When a surface O atom (bonded to Si, and to Si of the adsorbate; 0.5 Å below the adsorbate-free surface's top heavy atom) beside the adsorbed product of the step O-H* + SiH3(NSi2H6) → O-SiH2(NSi2H6)* + H2 on a-SiO2 with OH coverage of 4.1 nm⁻² (adsorbate coverage of 0.69 per nm²) is calculated with PBEsol ΔSCF on r2SCAN+rVV10 geometries (remark: its lab check passed, but had no case like this; one small patch, and a learned potential made the glass; the surface is metastable, as it has a lower form; the product may have lower forms), the BE(O 1s) relative to E_vac of the surface prior to adsorption (single-line experimental calibration) is 537.98 eV and the O 1s CLS relative to the substrate component is -0.18 eV.